DFT results

HgPo (Fm-3m, No. 225) / r2SCAN+rVV10 / theoretical density 11.41 g/cm3 / decomposition energy ΔEd (compound minus competing phases) 56 meV/atom / cohesive energy 1.58 eV/atom / DOS at the Fermi level 0.60 per eV per atom; vs expt.: density 11.1 g/cm³ (halite type)
CuIn3P2S2 (P-4m2, No. 115) / r²SCAN / theoretical density 4.73 g/cm3 / decomposition energy ΔEd (compound minus competing phases) 15 meV/atom / cohesive energy 3.46 eV/atom
La4O4SeS2 (Amm2, No. 38) / r²SCAN / theoretical density 5.60 g/cm3 / decomposition energy ΔEd (compound minus competing phases) 2 meV/atom / cohesive energy 6.37 eV/atom
FeSiB (Cmcm, No. 63) / r²SCAN / theoretical density 5.26 g/cm3 / decomposition energy ΔEd (compound minus competing phases) 292 meV/atom / cohesive energy 5.11 eV/atom / DOS at the Fermi level 0.33 per eV per atom
ScTi5N6 (C2/m, No. 12) / r²SCAN / theoretical density 5.23 g/cm3 / decomposition energy ΔEd (compound minus competing phases) 9 meV/atom / cohesive energy 6.66 eV/atom / DOS at the Fermi level 0.36 per eV per atom
LuAlO3 (Pnma) / r²SCAN / theoretical density 8.37 g/cm3 / decomposition energy ΔEd (compound minus competing phases) 8 meV/atom / cohesive energy 6.90 eV/atom; vs expt.: density 8.34 g/cm³ (perovskite, single crystal)
Ta5Re3 (P4/mmm, No. 123) / r²SCAN / theoretical density 18.28 g/cm3 / decomposition energy ΔEd (compound minus competing phases) 1 meV/atom / cohesive energy 8.24 eV/atom / DOS at the Fermi level 0.27 per eV per atom
Sc2Si (Pnma, No. 62) / r2SCAN+rVV10 / theoretical density 3.22 g/cm3 / decomposition energy ΔEd (compound minus competing phases) 60 meV/atom / cohesive energy 5.09 eV/atom / DOS at the Fermi level 0.46 per eV per atom
Nb3Mo3AlSn (Pmm2, No. 25) / r2SCAN+rVV10 / theoretical density 8.82 g/cm3 / decomposition energy ΔEd (compound minus competing phases) 41 meV/atom / cohesive energy 5.90 eV/atom / DOS at the Fermi level 0.44 per eV per atom
LaAu2Al3 (P6/mmm) / r²SCAN / theoretical density 8.63 g/cm3 / decomposition energy ΔEd (compound minus competing phases) 46 meV/atom / cohesive energy 4.30 eV/atom / DOS at the Fermi level 0.28 per eV per atom
Al2BiAs (I-42d) / r2SCAN+rVV10 / theoretical density 5.23 g/cm3 / decomposition energy ΔEd (compound minus competing phases) 44 meV/atom / cohesive energy 3.53 eV/atom
BaNi8P4 (I4/m, No. 87) / r²SCAN / theoretical density 6.93 g/cm3 / decomposition energy ΔEd (compound minus competing phases) 5 meV/atom / cohesive energy 4.74 eV/atom / DOS at the Fermi level 0.57 per eV per atom
AgGa3As2Se2 (P-4m2, No. 115) / r2SCAN+rVV10 / theoretical density 5.51 g/cm3 / decomposition energy ΔEd (compound minus competing phases) 18 meV/atom / cohesive energy 3.43 eV/atom
Zr3PbO (Cmcm, No. 63) / r²SCAN / theoretical density 8.84 g/cm3 / decomposition energy ΔEd (compound minus competing phases) 120 meV/atom / cohesive energy 5.80 eV/atom / DOS at the Fermi level 0.71 per eV per atom
TlAgCd2Se4 (Cm, No. 8) / r2SCAN+rVV10 / theoretical density 6.20 g/cm3 / decomposition energy ΔEd (compound minus competing phases) 32 meV/atom / cohesive energy 2.81 eV/atom
CuBeGaSe3 (C2221, No. 20) / r²SCAN / theoretical density 5.19 g/cm3 / decomposition energy ΔEd (compound minus competing phases) 25 meV/atom / cohesive energy 3.69 eV/atom
Rb2S3 (Cmc21, No. 36) / r2SCAN+rVV10 / theoretical density 3.01 g/cm3 / decomposition energy ΔEd (compound minus competing phases) -43 meV/atom / cohesive energy 3.15 eV/atom; vs expt.: density 2.68 g/cm³
beta-InSe (P63/mmc, No. 194) / rev-vdW-DF2 / theoretical density 5.43 g/cm3 / decomposition energy ΔEd (compound minus competing phases) -20 meV/atom; vs expt.: density 5.55 g/cm³ (hexagonal)
Ca2YbO3 (P-3m1) / r²SCAN / theoretical density 6.06 g/cm3 / decomposition energy ΔEd (compound minus competing phases) 8 meV/atom / cohesive energy 5.65 eV/atom
HfGe2O6 (P42/mnm, No. 136) / r²SCAN / theoretical density 7.46 g/cm3 / decomposition energy ΔEd (compound minus competing phases) 104 meV/atom / cohesive energy 5.85 eV/atom
Nb2C (Pnma, No. 62) / r²SCAN / theoretical density 7.78 g/cm3 / decomposition energy ΔEd (compound minus competing phases) -65 meV/atom / cohesive energy 7.42 eV/atom / DOS at the Fermi level 0.20 per eV per atom; vs expt.: Nb2C (hexagonal, P63/mmc): cohesive energy 8.1 eV per atom (atomization energy from thermochemical data at 298 K); Nb2C (phase not stated): density 7.85 g/cm³ (X-ray)
CaTi2S4 (P-1, No. 2) / r²SCAN / theoretical density 3.08 g/cm3 / decomposition energy ΔEd (compound minus competing phases) 52 meV/atom / cohesive energy 5.15 eV/atom / DOS at the Fermi level 0.20 per eV per atom
Ba3RuO7 (P4/mbm) / r²SCAN / theoretical density 6.04 g/cm3 / decomposition energy ΔEd (compound minus competing phases) 136 meV/atom / cohesive energy 4.95 eV/atom / DOS at the Fermi level 0.18 per eV per atom
Pd2S3 (Pmmn, No. 59) / r2SCAN+rVV10 / theoretical density 4.84 g/cm3 / decomposition energy ΔEd (compound minus competing phases) 88 meV/atom / cohesive energy 3.91 eV/atom